Relaxed structures from a DFT study of CoCp2 adsorbed on bare Cu(111)

They can include metastable forms and reference structures, such as a clean host or a free molecule. Learned potentials proposed many of the starting structures, and made any amorphous part.

A slab (C10CoCu64H10, net moment 1.7 μB), relaxed in r2SCAN+rVV10 with the first 32 atoms held:
85
Lattice="10.07 0 0 -5.035 8.7209 0 0 0 27" pbc="T T F"
Cu 0 1.454 5
Cu 2.518 1.454 5
Cu 5.035 1.454 5
Cu 7.553 1.454 5
Cu -1.259 3.634 5
Cu 1.259 3.634 5
Cu 3.776 3.634 5
Cu 6.294 3.634 5
Cu -2.518 5.814 5
Cu 0 5.814 5
Cu 2.518 5.814 5
Cu 5.035 5.814 5
Cu -3.776 7.994 5
Cu -1.259 7.994 5
Cu 1.259 7.994 5
Cu 3.776 7.994 5
Cu 1.259 0.727 7.056
Cu 3.776 0.727 7.056
Cu 6.294 0.727 7.056
Cu 8.811 0.727 7.056
Cu 0 2.907 7.056
Cu 2.518 2.907 7.056
Cu 5.035 2.907 7.056
Cu 7.553 2.907 7.056
Cu -1.259 5.087 7.056
Cu 1.259 5.087 7.056
Cu 3.776 5.087 7.056
Cu 6.294 5.087 7.056
Cu -2.518 7.267 7.056
Cu 0 7.267 7.056
Cu 2.518 7.267 7.056
Cu 5.035 7.267 7.056
Cu 2.481 0.018 9.093
Cu 4.991 0.018 9.097
Cu 7.522 0.033 9.108
Cu 10.039 0.04 9.116
Cu 1.209 2.189 9.112
Cu 3.74 2.205 9.076
Cu 6.286 2.192 9.099
Cu -0.042 4.371 9.109
Cu 2.479 4.375 9.088
Cu 5.01 4.376 9.086
Cu 7.539 4.362 9.098
Cu -1.295 6.57 9.097
Cu 1.235 6.555 9.074
Cu 3.744 6.566 9.087
Cu 6.253 6.563 9.079
Cu 8.789 2.194 9.202
Cu 2.513 1.495 11.119
Cu 4.973 1.483 11.073
Cu 1.246 3.677 11.115
Cu 3.736 3.67 11.124
Cu 6.233 3.67 11.097
Cu 2.475 5.84 11.126
Cu 4.982 5.832 11.122
Cu -2.575 5.856 11.07
Cu -0.032 5.873 11.091
Cu -3.821 7.983 11.138
Cu 1.193 7.994 11.091
Cu 3.73 7.987 11.112
Cu 7.462 1.431 11.213
Cu -1.285 3.728 11.213
Cu -1.328 8.036 11.17
Cu 0.024 1.446 11.278
Co 1.525 0.651 13.197
C 8.258 1.165 13.303
C -0.472 1.745 13.296
C 7.31 2.207 13.33
C -0.672 3.193 13.306
C 8.017 3.462 13.331
H -0.921 7.783 13.277
H 8.055 0.126 13.53
H 6.255 2.095 13.539
H 0.11 3.905 13.537
H -2.505 4.422 13.54
C -1.734 8.249 13.827
H 0.179 1.382 14.124
H -3.218 6.584 14.058
H 4.064 1.599 14.2
C -2.907 7.587 14.308
C 3.315 0.844 14.382
C 2.195 0.973 15.231
C -3.574 8.466 15.183
H -4.493 8.254 15.71
H 1.939 1.847 15.812

A slab (C10CoCu64H10, net moment 0.4 μB), relaxed in r2SCAN+rVV10 with the first 32 atoms held:
85
Lattice="10.07 0 0 -5.035 8.7209 0 0 0 27" pbc="T T F"
Cu 0 1.454 5
Cu 2.518 1.454 5
Cu 5.035 1.454 5
Cu 7.553 1.454 5
Cu -1.259 3.634 5
Cu 1.259 3.634 5
Cu 3.776 3.634 5
Cu 6.294 3.634 5
Cu -2.518 5.814 5
Cu 0 5.814 5
Cu 2.518 5.814 5
Cu 5.035 5.814 5
Cu -3.776 7.994 5
Cu -1.259 7.994 5
Cu 1.259 7.994 5
Cu 3.776 7.994 5
Cu 1.259 0.727 7.056
Cu 3.776 0.727 7.056
Cu 6.294 0.727 7.056
Cu 8.811 0.727 7.056
Cu 0 2.907 7.056
Cu 2.518 2.907 7.056
Cu 5.035 2.907 7.056
Cu 7.553 2.907 7.056
Cu -1.259 5.087 7.056
Cu 1.259 5.087 7.056
Cu 3.776 5.087 7.056
Cu 6.294 5.087 7.056
Cu -2.518 7.267 7.056
Cu 0 7.267 7.056
Cu 2.518 7.267 7.056
Cu 5.035 7.267 7.056
Cu 2.478 0.022 9.1
Cu 4.997 0.024 9.096
Cu 7.519 0.023 9.097
Cu 10.034 0.021 9.102
Cu 1.222 2.198 9.099
Cu 3.739 2.201 9.102
Cu 6.257 2.202 9.104
Cu 8.775 2.2 9.1
Cu -0.038 4.38 9.094
Cu 2.483 4.381 9.096
Cu 4.999 4.382 9.103
Cu 7.514 4.382 9.1
Cu -1.298 6.562 9.097
Cu 1.223 6.561 9.094
Cu 3.742 6.562 9.1
Cu 6.256 6.562 9.103
Cu -0.046 1.48 11.14
Cu 2.472 1.48 11.141
Cu 4.989 1.48 11.14
Cu 7.508 1.48 11.14
Cu -1.306 3.66 11.129
Cu 1.214 3.658 11.121
Cu 3.731 3.661 11.136
Cu 6.248 3.661 11.142
Cu -2.562 5.84 11.14
Cu -0.046 5.84 11.123
Cu 2.472 5.841 11.128
Cu 4.988 5.84 11.143
Cu -3.821 8.02 11.142
Cu -1.306 8.022 11.125
Cu 1.214 8.022 11.116
Cu 3.731 8.02 11.137
H -0.204 4.196 13.677
H -0.809 7.344 13.713
H 1.834 7.782 13.708
H 2.433 4.626 13.791
C 0.386 4.252 14.584
C 1.781 4.482 14.644
C -0.193 7.502 14.59
C 1.203 7.732 14.587
Co 0.775 5.997 15.611
C -0.109 4.193 15.924
C 1.64 7.806 15.948
C 2.155 4.56 16.024
C -0.624 7.432 15.952
H -1.143 4.063 16.204
H -1.633 7.235 16.28
H 2.66 7.943 16.271
H 3.149 4.759 16.393
C 0.992 4.342 16.817
C 0.503 7.661 16.793
H 0.942 4.364 17.894
H 0.507 7.649 17.872
